Simulation summary

Ta2O5 glass, reaction Ta-O + H2O → Ta-OH + H-O of one molecule with one Ta-O bond, TS for attack on Ta with 5 O ligands, at one bond of length 2.06 Å selected for a low transition state, leaving O attached to 2 Ta at 139° relative to the bond by r2SCAN+rVV10 (remark: a learned potential made the glass; other bonds change too; the attacked bond doesn't fully break) → Bader atomic charge Q of the attacked tantalum centre 2.89 e, AIM charge on the departing oxygen atom -1.24 e, Bader charge of the molecule-derived O -1.28 e, q_Bader(transferred H) 0.66 e